Calculated properties

compound  space group  functional  surface energy per unit area [J/m2]
LaIr2 (311)  Fd-3m, cubic  r²SCAN  1.73